DFT results

r2SCAN predicts that the point defect P_{N} (4-fold site) in Ta₄N₅ (I4/m) (substituted fraction x = 1/20) has a lattice constant a of 6.977 Å, a cell length c of 4.266 Å, a mean dopant-site bond length (CN = 4) of 2.306 Å and a relative change in mean atomic volume of 2.878 %.

PBEsol+SOC predicts that Co₆Cu (C2/m) has a D(E) averaged from about 0.2 eV below to about 0.2 eV above E_F of 1.044 states/eV per atom, a largest on-site spin moment of 1.606 μ_B and a largest absolute orbital contribution to an atom's magnetic moment of 0.081 μ_B.

r2SCAN predicts that Sc5In3N8 (P2/m) has a lattice constant a of 6.412 Å, a cell length b of 3.237 Å and a cell length c of 9.133 Å.

PBEsol predicts that the (10-10) surface of BaLaTe2 (R-3m) (5.4 Å film) has a work function φ of 2.99 eV.